DFT results

When KAgF6 (R-3m) is calculated with SCAN+rVV10 (remark: doubtful), the mean electron mass is 2.45 electron masses. When Zn5HgMg2Se8 (P3m1) is calculated with SG4, the mean electron mass is 0.09 electron masses. When Zn6SeTe5 (P3m1) is calculated with GLLB-SC, the mean electron mass is 0.13 electron masses. When W2YNaO8 (I-4) is calculated with r2SCAN meta-GGA (remark: doubtful), the mean electron mass is 2.18 electron masses. When In2S2Te (I41md) is calculated with DFT-LDA, the mean electron mass is 0.19 electron masses. We ran DFT (PBEsol) on barium metaniobate (BaNb2O6) (C2/m) and found that its mean electron mass is 1.03 electron masses. We ran HLE17 on PtSnZr2S8 (P3m1) and found that its mean electron mass is 0.76 electron masses. We ran vdW-DF-C09 on SbOCl2Br (C2/m) and found that its mean electron mass is 0.67 electron masses. When Rb6Cl2I3Br (C2) is calculated with DFT (PBEsol), the mean electron mass is 0.36 electron masses. We ran r2SCAN meta-GGA on Sr3SSe2 (Immm) (remark: doubtful) and found that its mean electron mass is 0.40 electron masses. When GeBiSe3 (R-3) is calculated with r2SCAN+rVV10, the mean electron mass is 0.14 electron masses. When MgCdZn2S4 (P3m1) is calculated with r2SCAN meta-GGA, the mean electron mass is 0.21 electron masses.